Simulation summary

[DD-PBE0 on HSE06 geometries] monoclinic hafnium(IV) oxide, Li_{i}–Y_{Hf} pair, charge +1, spin 1/2, about C1 symmetry, nucleus: O with 3 Hf at 2.04 to 2.18 Å, 2.65 Å from the atom with the most spin (remark: a lower, rearranged state exists): isotropic ¹⁷O hyperfine coupling a = -14.2 MHz, axial ¹⁷O hyperfine coupling b (A∥ = a + 2b) = -17.2 MHz, quadrupole coupling eQVzz/h of ¹⁷O = -1.79 MHz, net spin on the atom (in its Voronoi cell) = 0.100 electrons